DFT results

zincblende GaAs [#216], complex of Se incorporated on the As sublattice and a missing Ga atom, charge 0, spin 1, about Cs symmetry, nucleus: As with 4 Ga at 2.45 to 2.47 Å, 4.08 Å from the atom with the most spin, mean of 2 alike
functional: r2SCAN on HSE06 geometries
remark: the ground state is unsure
⁷⁵As nuclear quadrupole coupling constant: 13.7 MHz
Voronoi spin population of the atom: 0.047 electrons